When Se diffusion along the Σ9 (221)[1-10] STGB in fcc Ag is calculated with r2SCAN (remark: this method missed its lab check), the E(substitutional Se) − E(most stable Se state there) is 0.00 eV, the relative energy of the substitutional Se–vacancy pair on Ag sites, referenced to the most stable Se state there is 0.34 eV and the relative energy of the Se interstitial or interstitialcy, referenced to the most stable Se state there is 0.58 eV.